Within DFT-HSE06, K3F2Br(100) [Immm] (film thickness 12.8 Å) is found to have an ionization energy of 5.79 eV.
AuSn3Sb(001) [P2_1/c] (film thickness 12.0 Å) was studied in WC, where its computed band gap equals 0.00 eV.
Within MACE-MPA-0 (machine-learned potential), Cu_{Au} in Hf3Au2Al [Fd-3m] (1 of 8 replaced) is found to have a substitution energy of 0.58 eV.
Within rev-vdW-DF2, ZrSn2TeSSe4 [Cm] is found to have a formation energy of -0.61 eV/atom.
In substituting for Pd (4-fold site) in Sr2PtPd3Si4 [C222] (1 in 9) was studied in DFT-r2SCAN, where its substitution energy equals 1.43 eV.
Ru2CuAl3(101) [P4/mmm] (film thickness 11.4 Å) was studied in DFT-PBEsol, where its work function equals 3.99 eV.
V_{Co}^× in Co2Al3 [I4/mmm] (25-atom supercell, Al-rich conditions) was studied in PET-OMat-S (machine-learned potential), where its formation energy equals -0.22 eV.
Within r²SCAN+SOC, HfTa3C2 [P63/mmc] is found to have a density of states within about 0.4 eV of the Fermi level of 0.553 states/eV per atom.
V_{As}^× (site 6 of 8) in GaAl3As4 [R3m] (cell size N_atoms = 48) was studied in MGGAC (remark: doubtful), where its net spin moment of the cell equals 1.007 μB and its largest spin moment on one atom equals 0.098 μB.
Within DFT-r2SCAN, V_{Ga}^× (site 2 of 5) in Ga5AlAs3Sb3 [Pm] (cell size N_atoms = 24) is found to have a mean outward shift of the defect site's first shell of neighbours of -0.249 Å and a largest shift of a host atom of 0.320 Å.
A (010) film of AuAsTe (about 8 Å thick (on the ordered crystal's own axes), with P for the outermost As) was studied in DFT (LDA), where its density of states within about 0.2 eV of the Fermi level equals 0.367 states/eV per atom.
Within DFT-r2SCAN, a neutral K vacancy (6-fold site) in K2SnSe3 [P-1] (36-atom cell) is found to have a net spin moment of the cell of 1 μB and a largest spin moment on one atom of 0.304 μB.
Co2Pd3Ni4 [C2/m] was studied in DFT-HSE06, where its density of states within about 0.2 eV of the Fermi level equals 0.314 states/eV per atom, its spin polarisation near the Fermi level equals -38.65 % and its largest spin moment on one atom equals 2.343 μB.
Ir_{Pt} in Fe2Pt [Fd-3m] (1 of 8 replaced) was studied in DFT-r2SCAN, where its density of states within about 0.4 eV of the Fermi level equals 0.479 states/eV per atom, its spin polarisation near the Fermi level equals -47.94 % and its largest spin moment on one atom equals 2.865 μB.
Within optB88-vdW, V_{Ti}^× in NaAu3TiTe4 [P-43m] (cell size N_atoms = 36) (remark: doubtful) is found to have a net spin moment of the cell of 0.001 μB.
W6Si3CN2 [P2] was studied in DFT-PBEsol, where its formation energy equals -0.07 eV/atom.
Ti2Pt2SeS3Te4 [P1] was studied in rev-vdW-DF2 (remark: doubtful: it relaxed to a cell whose proportions differ from the given one's by over 8%), where its computed band gap equals 0.00 eV.
Hf5MoSi4 [P4/m] was studied in optB88-vdW, where its density of states within about 0.4 eV of the Fermi level equals 0.475 states/eV per atom.
The (110) surface of IrRhGe4 [I41/amd] (6.2 Å film) was studied in PET-OMAD-S (machine-learned potential), where its surface energy equals 1.07 J/m2.
Sn substituting for V in Ca3VN3 [Cmcm] (1 in 4) was studied in DFT-HSE06, where its computed gap between filled and empty levels equals 0.819 eV, its net spin moment of the cell equals 1 μB and its largest spin moment on one atom equals 0.120 μB.
A (11-20) thin film of BaLa3 (approximately 11 Å thick, with Ca on the outermost Ba sites) was studied in DFT-PBEsol, where its mean distance to the nearest neighbour equals 3.523 Å, its height between the outermost atoms equals 10.13 Å and its distance from a replaced site to the nearest atom of the rest of the film equals 3.787 Å.
GaAlNP(110) [Pmc2_1] (film thickness 12.1 Å) was studied in HISS, where its ionization energy equals 6.02 eV.
Within DFT (LDA), Ga substituting for Sn (3-fold site) in Sn3O4 [P21/c] (1 in 12) is found to have a net spin moment of the cell of 0.999 μB.
The (100) surface of In2Ga2AlAs5 [I-4m2] (6.2 Å film) was studied in DFT-r2SCAN, where its computed band gap equals 0.43 eV.